DFT results

formula; symmetry; functional; result
tetragonal Cs3Ge2Br5Cl2; #139; r2SCAN+rVV10; electron effective mass m* 0.24 m₀
cubic V3Zn2C; #213; DFT-r2SCAN; "ε2 at 3 eV excluding the intraband (Drude) term 14; ε2 at 5 eV excluding the intraband (Drude) term 12"